Computed values

Within HSE06@PBE, Na2PS3 [C2/m] is found to have a computed maximum bandgap in the neighbourhood of the Fermi energy of 3.885 eV and a computed ε(lowest unoccupied) − ε(highest occupied) of 3.885 eV.
Within HSE06, ordered Ge0.5Si0.5O2 [Cmmm] (biaxially strained by -1.5% in the (001) plane (tetragonal {001})) is found to have a computed maximum bandgap in the neighbourhood of the Fermi energy of 5.348 eV and a computed ε(lowest unoccupied) − ε(highest occupied) of 5.348 eV.